| compound | system | method | remark | soft-mode frequency along the a axis [cm-1] | soft-mode frequency along the b axis [cm-1] | soft-mode frequency (E ∥ c) [cm-1] | a-axis soft-mode contribution normalized to the a-axis ionic dielectric constant | relative contribution of the soft mode to the lattice dielectric constant along b | relative weight of the soft mode in the phonon part of the permittivity (E ∥ c) |
|---|---|---|---|---|---|---|---|---|---|
| rutile-structured TiO2 with 1 yttrium substituted for titanium and 1 interstitially incorporated hydrogen per 8 formula units | most stable of the configurations tested, unstressed P1 structure, axes as in ideal rutile with a ≤ b | PBEsol | the same calculation in r2SCAN+rVV10 missed its lab check; the cell is polar, so this may be a frozen ferroelectric's response; undoped rutile TiO2 comes out much too soft | 178 | 178 | 103 | 0.59 | 0.54 | 0.18 |
| rutile TiO2 with 1 Zr for Ti in 8 formula units | stress-free, space group C2/m, the ideal rutile cell's axes a ≤ b | PBEsol | the same calculation in r2SCAN+rVV10 missed its lab check; undoped rutile TiO2 comes out much too soft | 30 | 30 | 70 | 0.13 | 0.13 | 0.66 |
| perovskite cell of 4 SrTiO3 units with co-substitution of 1 Sr by La and 1 Ti by Al | lowest arrangement found, (001) film clamped to the lattice of SrMoO3, space group P1, pseudocubic axes a ≤ b | PBEsol | the same calculation in r2SCAN+rVV10 missed its lab check; for one orientation of the dopants; the cell is polar, so this may be a frozen ferroelectric's response; r2SCAN+rVV10 missed a lab check of how strain shifts anatase's soft mode; omits the quantum motion that keeps real SrTiO3 non-polar | 118 | 43 | 132 | 0.19 | 0.44 | 0.21 |
| Be-doped rock-salt MgO (2 Be replacing Mg in 16 formula units) | one quasi-random cell, (001) film clamped to the lattice of TiN, space group P1, pseudocubic axes a ≤ b | LDA | the same calculation in r2SCAN+rVV10 missed its lab check; r2SCAN+rVV10 missed a lab check of how strain shifts anatase's soft mode | 446 | 394 | 467 | 0.14 | 0.20 | 0.16 |
| rutile-type TiO2 | (101) film strained 25% of the way to the lattice of RhO2, space group P21/c, the ideal rutile cell's axes | PBEsol | the same calculation in r2SCAN+rVV10 missed its lab check; its symmetry isn't settled; r2SCAN+rVV10 missed a lab check of how strain shifts anatase's soft mode; undoped rutile TiO2 comes out much too soft | 68 | 98 | 68 | 0.12 | 0.96 | 0.96 |
| rutile-type TiO2 | (110) film at -2% biaxial strain, space group Imma, the ideal rutile cell's axes a ≤ b | r2SCAN+rVV10 | this method missed its lab check; r2SCAN+rVV10 missed a lab check of how strain shifts anatase's soft mode; undoped rutile TiO2 comes out much too soft | 108 | 108 | 109 | 0.26 | 0.26 | 0.39 |
| anatase TiO2 with 2 Ba for Ti and 2 O vacancies in 8 formula units | lowest arrangement found, stress-free, space group P-1, the ideal anatase cell's axes a ≤ b | PBEsol | the same calculation in r2SCAN+rVV10 missed its lab check; the anatase cell is probably only metastable | 32 | 87 | 32 | 0.10 | 0.30 | 0.12 |
| anatase TiO2:Mg,Ta (2 Mg and 4 Ta at Ti sites, 12-formula-unit cell) | minimum-energy configuration among those examined, no residual stress, sp. gr. P-1, anatase parent-cell axes (a ≤ b) | LDA | the same calculation in r2SCAN+rVV10 missed its lab check | 122 | 257 | 342 | 0.12 | 0.24 | 0.10 |
| anatase cell of 12 TiO2 units in which calcium replaces 1 of the titanium atoms and 1 oxygen atom is missing | lowest-energy configuration found, zero stress, space group Cm, ideal anatase axes with a ≤ b | PBEsol | the same calculation in r2SCAN+rVV10 missed its lab check | 257 | 85 | 305 | 0.19 | 0.19 | 0.16 |
| BaTiO3 (perovskite, 8 f.u. cell, 7 Sn in place of Ti) | one quasi-random cell, stress-free, space group Pm-3m, pseudocubic axes a ≤ b ≤ c | PBEsol | the same calculation in r2SCAN+rVV10 missed its lab check; its symmetry isn't settled | 122 | 122 | 122 | 0.23 | 0.23 | 0.23 |
| TiO2 in the rutile structure with Al on 2 of the Ti sites and 1 O site left vacant in 16 formula units | lowest-energy arrangement considered, +1% biaxial epitaxial strain, (110) film, space group Cm, No. 8, ideal rutile axes ordered a ≤ b | LDA | the same calculation in r2SCAN+rVV10 missed its lab check; the rutile cell can't hold a distortion that may lower it; for one orientation of the dopants; the cell is polar, so this may be a frozen ferroelectric's response; r2SCAN+rVV10 missed a lab check of how strain shifts anatase's soft mode; undoped rutile TiO2 comes out much too soft | 78 | 78 | 77 | 0.25 | 0.25 | 0.44 |
| perovskite LaScO3 | (111) film at -2% biaxial strain, space group P21/c, pseudocubic axes a ≤ b ≤ c | PBEsol | the same calculation in r2SCAN+rVV10 missed its lab check; r2SCAN+rVV10 missed a lab check of how strain shifts anatase's soft mode | 145 | 168 | 168 | 0.55 | 0.25 | 0.25 |
| TiO2 in the anatase structure with Ti-site substitution of 4 Si per 8 f.u. | one SQS supercell relaxed to zero stress, P2221 symmetry, parent anatase axes, a ≤ b | PBEsol | the same calculation in r2SCAN+rVV10 missed its lab check | 319 | 319 | 262 | 0.10 | 0.10 | 0.13 |
| perovskite KNbO3 | (001) film at +2% biaxial strain, space group Amm2, pseudocubic axes a ≤ b | LDA | the same calculation in r2SCAN+rVV10 missed its lab check; the cell is polar, so this may be a frozen ferroelectric's response; r2SCAN+rVV10 missed a lab check of how strain shifts anatase's soft mode | 232 | 232 | 167 | 0.16 | 0.16 | 0.43 |
| rutile-structured TiO2 with 2 scandium substituted for titanium and 2 interstitially incorporated hydrogen per 8 formula units | most stable of the configurations tested, unstressed P1 structure, axes as in ideal rutile with a ≤ b | r2SCAN+rVV10 | this method missed its lab check; undoped rutile TiO2 comes out much too soft | 120 | 209 | 278 | 0.16 | 0.22 | 0.22 |
| SrTiO3 (perovskite, 4 f.u. cell, 3 Ba in place of Sr) | lowest arrangement found, (001) film at -1% biaxial strain, space group Pm, pseudocubic axes a ≤ b | r2SCAN+rVV10 | this method missed its lab check; functionals give different space groups; for one orientation of the dopants; the cell is polar, so this may be a frozen ferroelectric's response; r2SCAN+rVV10 missed a lab check of how strain shifts anatase's soft mode; omits the quantum motion that keeps real SrTiO3 non-polar | 79 | 79 | 93 | 0.55 | 0.55 | 0.10 |